strontium iron oxide (SrFeO₃) (space group R3m) by r2SCAN+U => D_calc 5.24 g/cm³, energy relative to competing phases 39 meV atom⁻¹; vs experiment: SrFeO3 (perovskite, Pm-3m): density 5.488 g/cm³ (from unit-cell volume)
CoSiTe (space group P2₁/c) by r2SCAN+rVV10 => bulk modulus B_0 124 GPa
Li₂RhBi intermetallic (space group F4̄3m) by r2SCAN+rVV10 => net spin moment 0.00 μB/atom
actinium tin germanide (AcSnGe) (space group Imma), (105) face by r²SCAN => work function Φ 3.57 eV